Computed values

gas-phase reaction Hf(CH3O)(MeCp)2(CH3) + cyclo[OSiH2OSiH2] → Hf(OSiH2OSiH2(cyclo[C(CH3)CHCHCHCH]))(CH3O)(MeCp)(CH3), second reactant: a molecular model of a siloxane ring of two Si; surface modeled: silica; r2SCAN-D4//ωB97X-D3(BJ) (remark: not checked against measurements); enthalpy of reaction at 298 K -77.0 kJ/mol
α-cristobalite SiO2(101) with 4.9 Q3 silanols (single Si-OH) per nm², reaction O-H* + FeCp2 → O-Fe(C5H5)* + CpH (first ligand exchange), 1.63 nm² surface cell; rev-vdW-DF2//r2SCAN+rVV10 (remark: not checked against measurements); E_ads of the unreacted molecule (negative = bound) -0.62 eV; overall reaction energy, from separated reactants to separated products 2.05 eV; energy change from the separated reactants to the separated products, at the energetically preferred site found 1.98 eV
rutile magnesium fluoride, Rh on the Mg site (Rh(Mg)); r2SCAN with HSE06 band edges (remark: a further charge may be stable; the carriers may be the host's own; a charge may not be stable); most positive thermodynamically stable charge state 2 e
adsorbed Al(C2H5)3 on Al-terminated RuAl(100) carrying 5.6 pre-adsorbed Cl per nm², surface cell area 1.07 nm²; optB88-vdW//rev-vdW-DF2 (remark: the same calculation in rev-vdW-DF2 missed its lab check on clean surfaces; the search may have missed a lower arrangement of the layer); adsorption energy (negative values indicate binding) -1.93 eV
a-GaZnO (Ga:Zn = 2:1), O atom (neighbours Ga at 1.90 Å (which has 5 O), Zn at 1.99 Å (4 O), Zn at 2.01 Å (4 O), Zn at 2.03 Å (4 O)), pristine, quenched model 6, 1 eV broadening, energies calibrated against the measured ZnO peak; r2SCAN with half a core hole (remark: not checked against measurements; a learned potential made the glass); O K-edge XANES peak height (absolute cross section, peak 1 of 2) 1.29 Mb; oxygen K-edge photoabsorption cross section at peak 2 of 2 0.73 Mb
gaseous Ru(C4H6)(CO)2, name: (butadiene)dicarbonylruthenium; binary-encounter-Bethe (BEB) theory on G0W0 levels//ωB97X-D3(BJ) (remark: not checked against measurements); maximum total electron-impact ionization cross section 23.1 Å²; electron ionization (EI) cross-section peak energy 78 eV
amorphous In-Ga oxide (In:Ga = 1:2), O atom (bonded to 1 In and 2 Ga at 1.87 to 2.12 Å), defect-free, quenched sample 8; r2SCAN with semicore states (remark: such values missed their lab check; a learned potential made the glass); C_Q (e²qQ/h) of ¹⁷O 5.18 MHz
Ag(111) surface carrying 6.9 adsorbed hydrogen atoms per nm², with no termination before adsorption, 0.86 nm² surface cell; r2SCAN+rVV10; broken backbonds per supercell 0
formation of C* and O* from surface-bound CO on the (110) facet of Mo with preadsorbed I at an areal density of 6.2 nm⁻², surface cell area 1.12 nm²; RPBE//rev-vdW-DF2 (remark: the barrier may be too high, as the path starts above the reactants' lowest state; any barrier to entering the layer is left out); ETS relative to the gas-phase reactant 0.44 eV
monoclinic ZrO2 [P21/c], Ba on Zr's site, net spin 2 μB at charge +2 and 1 μB at charge +1; HSE06 (remark: the same atoms are lower as another defect; the carrier changes its orbital on the way; the host also self-traps holes; from an extrapolated curve; such barriers missed their lab check, and real ones can be far lower); ΔEb for hole capture, q = +1 (classical, from potential energy curves along the configuration coordinate) 0.10 eV; nonradiative hole capture barrier in the Marcus approximation, charge state +1 before capture 0.11 eV
baddeleyite-type hafnium oxide, N–vacancy defect pair (N(O)–V(O)), at O sites with 4 Hf neighbors (average 2.20 Å) and 4 Hf neighbors (average 2.20 Å), spin moment 1 μB in the 0 charge state and 0 μB in the -1 charge state, with the 0 charge state in a metastable structure; HSE06 (remark: such barriers missed their lab check, and real ones can be far lower); classical activation energy for electron capture at charge 0, from the CC diagram 0.18 eV; ΔEb for e⁻ capture (Marcus), initial charge state 0 0.16 eV
a Si dangling bond (backed by three N) with Al in place of the Si near the interface of Si3N4 on the polar faces of GaN, 1.0 Å into the amorphous Si3N4 from interface 2, the N face, (000-1), of GaN against Si3N4; HSE06 (remark: one site in one model; shallow levels aren't counted); stable charge state for EF from EV to EC in GaN 0.00 e
InMe3 adsorbed on diamond(111), with one H on each top C atom, molecularly adsorbed at 1.14 per nm²; r2SCAN+rVV10; Bader net charge on the adsorbed molecule or its fragments -0.04 e; adsorbate-induced shift of the vacuum level 0.14 eV
Al3Hf [I4/mmm], freestanding 0.94-nm-diameter nanowire oriented along the [001] direction, Al3Ti-type (D022), 36 atoms per axial period, composition Al27Hf9; PBEsol on rescaled r2SCAN geometries (remark: not checked against measurements; partly reconstructed from the ideal cut; a lower structure may have been missed); energy per atom relative to the bulk crystal at 0 K 0.890 eV per atom; excess energy normalized by the nominal surface area at 0 K 1.97 J m⁻²
BOC(CH3)(CHC(CH3)(O))_ad → acac_ad + B_ad on iridium (100), acac: acetylacetonate; r2SCAN+rVV10//rev-vdW-DF2 (remark: not checked against measurements); surface reaction energy ΔE, each adsorbate in its own cell 0.05 eV
elementary step N(CH3)2* → CH3NCH2* + H* on D0₂₃-type ZrAl3(110) with Al termination; r2SCAN+rVV10//rev-vdW-DF2 (remark: the same calculation in rev-vdW-DF2 missed its lab check); ETS − EIS, with the adsorbed reactant as initial state 1.67 eV
hydroxylated wurtzite ZnO(10-10) with 3.0 on-top OH, 3.0 μ-OH and 3.0 H2O per square nanometre, O atom (in C5H7O2; bonded to C, and to Zn of the surface; one of 2 alike) of reacted acetylacetone (enol) (split into C5H7O2 (on Zn) and H (on O)), coverage = 0.75/nm2; r2SCAN ΔSCF on r2SCAN+rVV10 geometries (remark: not checked against measurements; other products may be lower); O 1s binding energy shift relative to O bonded to C in gas-phase acetylacetone -1.23 eV; initial-state part of the O 1s shift (relative to O bonded to C in gaseous Hacac) 0.19 eV; final-state (screening) contribution to the O 1s core-level binding-energy shift relative to O bonded to C in gaseous Hacac -1.42 eV
the aqueous conversion of [Ce(H2P2O7)(H2O)7]⁺ (capped square antiprismatic, doublet, ligand bound by 2 phosphoryl O, protonated at phosphoryl O ×2) to [Ce(H2P2O7)(H2O)6]⁺ (square antiprismatic, doublet, ligand bound by 2 phosphoryl O, protonated at phosphoryl O ×2), balanced by liquid water; ligand, in any protonation state: pyrophosphate; r2SCAN-D4/SMD//B3LYP-D4 with no outer waters (remark: not checked against measurements; Ce's f orbital was held fixed, which can move it by several kJ/mol); standard-state Gibbs free energy change (25 °C) 6.2 kJ/mol
vacancy-compensated Be-doped Pca2₁ ZrO2, Be on 3.12% of cation sites and vacancies on 1.56% of O sites, εxx = εyy = +2% referred to the polar phase's (001) plane, this phase's own lowest-energy orientation, one SQS realization, Zr31BeO63; r²SCAN (remark: not checked against measurements); calculated band gap (counting any defect levels) 4.1 eV
a-InZnO (In:Zn = 5:1), Zn atom (neighbours O at 1.98, 1.98 and 2.05 Å; H at 1.63 Å; nearest metal In at 3.16 Å; 1.63 Å from the defect) at an O vacancy holding two H (charge +2; as one H on metal and a hydroxyl; the missing O was bonded to 2 In and 1 Zn; nearest metals Zn at 1.9 Å, In at 2.3 Å, In at 2.5 Å, Zn at 2.7 Å and In at 3.4 Å); LAK ΔSCF on r2SCAN geometries (remark: not checked against measurements; a learned potential made the glass; without the cell's charged background, about 0.2 eV higher per unit of positive charge); EB(Zn 2p) − ⟨EB(Zn 2p, defect-free film)⟩ 0.37 eV
second TS in the cleavage of the Sn-N linkage of the SnF3-NHSn(OH)3 cluster by H3PO4 in water, modelling the surface oxide on an Sn nitride, 3 further explicit waters, etchant at 1 mol/L, a path on which the metal first binds the new group; at this point: Sn-N breaks; B3LYP-D4/C-PCM; distance between the central Sn and the leaving N 2.956 angstrom; magnitude of the imaginary frequency ν‡ 93 cm^-1
hexagonal lanthanum oxide, Au on the La site (Au(La)), using elemental reference phases for the atomic chemical potentials; HSE06 (remark: a hybrid suits this metal reservoir poorly; not checked against measurements); formation energy ΔEf with the Fermi level at the center of the bandgap 8.46 eV; energetically most favorable charge state, Fermi level halfway between VBM and CBM -2 e; defect formation energy of the +4 charge state for EF at the valence band edge 5.74 eV; defect formation energy of the +3 charge state for EF at the valence band edge 5.89 eV; defect formation energy of the +2 charge state for EF at the valence band edge 6.68 eV; defect formation energy of the 0 charge state for EF at the valence band edge 9.22 eV
β-Ga2O3 (C2/m) with Te on 4.17% of the Ga sites (1.6×10²¹ cm⁻³), periodic array of neutral dopants, site beside 6 O, at the undoped r2SCAN lattice, second-lowest competing form, moved to the site beside 4 O, site symmetry m; r²SCAN (remark: not checked against measurements); energy relative to the preferred form with site symmetry m 0.16 eV; average Te nearest-neighbor distance 2.051 angstrom; shortest bond length around Te 1.940 angstrom; longest Te nearest-neighbor bond length 2.094 angstrom; distance of Te from the ideal lattice position 0.42 angstrom
the reaction CH3NCH2* → CH3NCH* + H* on Al-terminated NiAl(100); harmonic transition-state theory on r2SCAN+rVV10//rev-vdW-DF2 (remark: the same calculation in rev-vdW-DF2 missed its lab check on barriers); log10 k_fwd (s⁻¹) at 200 °C 7.8; log10 k_fwd (s⁻¹) at 300 °C 8.9; log10 k_fwd (s⁻¹) at 400 °C 9.6; log₁₀(k_−1/s⁻¹), reverse step, per site with θ = 1 for each reacting adsorbate, T = 300 °C 5.2; reactive sticking coefficient at 300 °C (log10) 0.0
RhSi [Pnma], P trapped at a vacancy of Si; r²SCAN (remark: not checked against measurements; the lowest interstitial has a host atom off its site, which may take a high barrier to reach; in the undisturbed crystal it would dissolve less, bind to vacancies more strongly and perhaps move faster); log₁₀ cv for 50% P trapping at 100 °C (cv in vacancies per host atom) -72.6; log₁₀ cv for 50% P trapping at 400 °C (cv in vacancies per host atom) -40.1; log₁₀ cv for 50% P trapping at 800 °C (cv in vacancies per host atom) -25.1
HfCp2(NH) adsorbed on Hf/N-terminated HfN(100); rev-vdW-DF2 (remark: an adsorbate's ring lies on the surface, and has nearly left its metal); net adsorbate charge (Bader partitioning of the electron density) -1.07 e; ΔΦ_ads at an area of 1.54 nm² per adsorbate -0.06 eV; upper end of the adsorbate's harmonic vibrational spectrum 3422 cm^-1
Si–Si bond cleavage in the silicon cluster model SiH2F-SiH3 by OH⁻ in the presence of N(CH3)4⁺ in aqueous solution, associative mechanism, 3 additional explicit waters, preformed etchant complex at 1 mol/L; B3LYP-D4/C-PCM (remark: this method missed its lab check; rough, as its top isn't a saddle); ΔG(lower → upper point) at T = 25 °C using the barrier-determining pair from ωB97M-V 27.7 kJ/mol
bare Au(111), ordered monolayer of the alcohol C8H18O (R-OH → RO* + ½ H2, R = octyl); BEEF-vdW on rev-vdW-DF2 geometries (remark: not checked against measurements; without the herringbone reconstruction; a small difference, which magnifies errors); differential reaction energy per molecule from 3.92 to 4.58 molecules/nm² (negative = favorable) -0.1 eV; differential reaction energy per molecule from 4.58 to 5.49 molecules/nm² (negative = favorable) 1.5 eV
a-GaZnO (Ga:Zn = 1:2), Ga atom (neighbours O at 1.81, 1.84, 1.89 and 1.96 Å; nearest metal Zn at 2.78 Å; 2.93 Å from the defect) at interstitial H (charge +1; as a hydroxyl; nearest metals Ga at 2.4 Å, Zn at 2.5 Å, Zn at 2.6 Å, Zn at 2.8 Å and Ga at 2.9 Å); HSE06 on r2SCAN geometries (remark: such values missed their lab check; a learned potential made the glass; includes a lasting rearrangement of the glass); ⁷¹Ga C_Q 37.8 MHz; EFG asymmetry parameter η 0.21
reactant-side complex (gas-phase protolysis, TaF5 + CH3SH → Ta(CH3S)F4 + HF), spin singlet; r2SCAN-D4//ωB97X-D3(BJ) (remark: not checked against measurements); enthalpy change from the free reactants at 298 K -78.9 kJ/mol
3C-SiC (F-43m) with S on 6.25% of the Si sites (3.0×10²¹ cm⁻³), periodic array of neutral dopants, at the undoped r2SCAN lattice, site symmetry 3m, no spin-orbit coupling; HSE06 on r2SCAN geometries (remark: not checked against measurements); calculated Eg (undoped host) 2.223 eV
a-InGaO (In:Ga = 1:1), Ga atom (bonded to 4 O; 3.56 Å from the defect) at interstitial H (charge -1; as H on metal; nearest metals Ga at 1.5 Å, In at 2.3 Å, Ga at 3.2 Å, In at 3.3 Å and Ga at 3.3 Å); r²SCAN (remark: not checked against measurements; a learned potential made the glass; usually not the lowest form at this charge; without the cell's charged background, about 0.2 eV higher per unit of positive charge; with the core hole its sign may differ); initial-state gallium 1s core-electron binding energy minus its mean value in the film without defects -0.04 eV; initial-state Ga 1s core-level binding energy shift relative to the same atom in the defect-free structure -0.37 eV